Ta-Mn-Al compound Ta₂Mn₃Al [Cmmm], +2.4% biaxial strain in the (001) plane
functional: DFT-r2SCAN
density of states N(E) averaged over approximately EF ± 0.2 eV: 0.485 states/eV per atom
electron spin polarization in an energy window around EF: -81.54 %
maximum site-projected spin moment: 1.143 μB

Ag2SiSe2S [Cmc21]
functional: DFT-PBEsol
electron effective mass: 0.14 mₑ

scandium zinc silicide Sc₂Zn₃Si [Fmmm]
functional: HISS
density of states N(E) averaged over approximately EF ± 0.4 eV: 0.414 states/eV per atom

gallium selenide [I4/mmm]
functional: DFT-PBEsol
heat of formation: -0.4 eV/atom
observed: GaSe (phase not stated): formation enthalpy = -38 kcal/mol, or -0.824 eV/atom (298 K)

titanium platinum nickel silicide TiPtNi₂Si₄ [Pm]
functional: MACE-MPA-0 (machine-learned potential)
remark: doubtful: it relaxed to a cell whose proportions differ from the given one's by over 8%
volume per atom: 14 A^3/atom

C₉H₅N [P1̄]
functional: r2SCAN+rVV10
remark: doubtful
electron effective mass: 2.04 mₑ

zirconium chromium selenide ZrCrSe₄ [P2/m]
functional: OFR2
remark: doubtful: it includes the strain energy of another functional's geometry
heat of formation: -1.0 eV/atom

nickel cobalt silicide NiCo₃Si₈ [Cmmm], -1.6% biaxial strain in the (001) plane
functional: GFN1-xTB (tight binding)
volume per atom: 14 A^3/atom

W3Pd2 [I4/mmm], +3% biaxial strain in the (110) plane
functional: DFT-PBEsol
density of states N(E) averaged over approximately EF ± 0.2 eV: 0.765 states/eV per atom
half-trace of the in-plane stress tensor (compression negative): 2.790 GPa

Ge₄Zn₂O₄Br₃Cl [P1], at 8 GPa
functional: r2SCAN+rVV10
calculated minimum direct energy gap: 2.367 eV

Cr-Co compound Cr₃Co [Pm3̄n], +1.6% uniaxial strain along [001]
functional: DFT-r2SCAN
remark: doubtful
orbital moment of the most magnetic element: 0.063 μB
E_strain: 3.946 meV atom⁻¹
σ_uniaxial (tensile > 0): 6.918 GPa

cobalt monogermanide [P6₃/mmc], started as P63/mmc
functional: MS-PBEl
remark: doubtful: it includes the strain energy of another functional's geometry
relative energy vs. the C2/m polymorph: 67.97 meV atom⁻¹

sodium scandium ruthenium oxide Na₂ScRuO₆ [Fm3̄m]
functional: DFT (LDA)
density of states N(E) averaged over approximately EF ± 0.2 eV: 0.304 states/eV per atom

Sn₂Ge₃C [Cm]
functional: SevenNet-0 (machine-learned potential)
remark: doubtful: it relaxed to a cell whose proportions differ from the given one's by over 8%
Debye temperature (elastic): 196.5 K

AgBaSbO₄ [P4̄2c]
functional: TASK
electron effective mass: 0.62 mₑ

Cr-Cu compound CrCu₃ [Pmmn], +2% biaxial strain in the (001) plane
functional: DFT-r2SCAN
magnetization M: 0.0 Bohr magnetons per atom

NaGeBiTe3 [P3m1], +2% uniaxial strain along [0001], other dimensions held
functional: rMGGAC
calculated Eg: 1.6 eV

BaSrPb [P4/nmm]
functional: PET-OMat-S (machine-learned potential)
arithmetic mean of the Voigt and Reuss shear moduli: 10.65 GPa
polycrystalline Young's modulus (Hill): 26.82 GPa
elastic modulus C11: 34.83 GPa
elastic modulus C12: 4.99 GPa
elastic modulus C13: 12.85 GPa
elastic modulus C33: 38.38 GPa

krypton difluoride [Fm3̄m], at 4 GPa
functional: r2SCAN+D4
volume per atom: 17 A^3/atom

NiAgPt5 [R3m]
functional: DFT-r2SCAN
mass density: 18.08 g/cc
average distance from each atom to its closest neighbor: 2.694 angstrom
lattice parameter a: 2.759 angstrom
c-axis length: 47.75 angstrom
average nearest-neighbor distance at the 12-coordinate Pt site: 2.781 angstrom

C₁₂O₁₂Ru₄S₄ [I4̄3m], at 4.5 GPa
functional: DFT (LDA)
calculated minimum direct energy gap: 2.447 eV

CdHg3Zn3Te7 [R3m], -1.2% biaxial strain in the (0001) plane
functional: DFT-r2SCAN
E_strain: 2.496 meV atom⁻¹
half-trace of the in-plane stress tensor (compression negative): -0.991 GPa

CrFe5Si2 [I4/mmm], on the lattice of CrFe5Al2
functional: DFT-r2SCAN
remark: doubtful: the cell isn't fully relaxed
magnetization M: 1.6 Bohr magnetons per atom

Cu2NiSnO4 [P2/m], spins up-up-down-down
functional: HSEsol
maximum site-projected spin moment: 1.692 μB
ΔE with respect to the FM-start solution: -1.678 meV per Ni atom

C₆H₄Br₂O₂S [Pc], -2% biaxial strain in the (001) plane
functional: DD-r2SCANH
calculated minimum direct energy gap: 5.547 eV

FeCo2Ni9 [P4/mmm]
functional: DFT (LDA)
remark: without LO-TO splitting
ω_max(Γ): 299 cm-1

C₁₆H₈F₄I₂N₂O₂ [P1̄]
functional: rVV10
harmonic mean of the directional hole effective masses: 1.468 mₑ

C12H16CdN2S8 [C2/m], -0.8% biaxial strain in the (010) plane
functional: DSH
calculated Eg: 3.6 eV

Ag-Cu compound AgCu₅ [P6̄2m]
functional: PET-MAD-S 1.6 (machine-learned potential)
elastic modulus C44: 37.90 GPa
polycrystalline Poisson's ratio ν (Hill average): 0.348
longitudinal wave velocity of the polycrystalline aggregate: 4.431 km/s
transverse acoustic velocity vT in polycrystalline form: 2.137 km/s
Debye temperature (elastic): 308.2 K

Cd2SeTe [P-4m2], +3% uniaxial strain along [100]
functional: CHGNet 0.3.0+D3(BJ) (machine-learned potential)
volume per atom: 32 A^3/atom

Ta-W-Ir compound TaW₃Ir₂ [Cmmm]
functional: DFT (LDA)
heat of formation: -0.2 eV/atom

Ni-In-Cu-Sn compound Ni₂InCuSn₄ [P3̄m1], on the lattice of Ni2PdCuSn4
functional: DFT-r2SCAN
average distance from each atom to its closest neighbor: 2.549 angstrom
average nearest-neighbor distance at the 8-coordinate In site: 2.859 angstrom